| crystal | system | method | remark | ΔEB(Ga 1s, initial state) with respect to the pristine-film Ga average [eV] | initial-state gallium 1s core-electron binding energy minus that of the same atom without the defect [eV] |
|---|---|---|---|---|---|
| a-InGaZnO4 (cooling rate 270 K/ps) | Ga atom (bonded to 4 O; 2.22 Å from the defect) at interstitial H (charge -1; as a hydroxyl; nearest metals Ga at 2.2 Å, Ga at 2.3 Å, Ga at 2.6 Å, Zn at 2.7 Å and Ga at 2.8 Å) | r²SCAN | not checked against measurements; a learned potential made the glass; metals trap two of the electrons, and in HSE06 such forms are almost never as stable as charge +1; includes a lasting rearrangement of the glass; without the cell's charged background, about 0.2 eV higher per unit of positive charge; with the core hole its sign may differ | -0.25 | 0.02 |